First-principles data

* Cl adsorbed on free-standing single-layer 2H-MoTe2: HSE06 (remark: such sites, shapes and spins missed their lab check) Cl atom height h relative to the outer atomic plane of the sheet at charge 0 2.40 Å, q_Bader(Cl), charge state 0 -0.52 e, total spin magnetisation (q = -1) 0.0 μ_B, d(Cl–Te) to the nearest neighbour at q = -1 3.18 Å, Cl atom height h relative to the outer atomic plane of the sheet at charge -1 2.45 Å, q_Bader(Cl), charge state -1 -0.75 e